Calculated properties

When an isolated pair of neutral Al and Sb atoms (lowest electronic state found, classical scattering by the repulsive part of the potential, by centre-of-mass energy) is calculated with scalar-relativistic ωB97M-V (remark: not checked against measurements), the momentum-transfer cross section (at 100 eV) is 3.87 Å², the momentum-transfer cross section (at 300 eV) is 2.33 Å² and the momentum-transfer cross section (at 1000 eV) is 1.20 Å².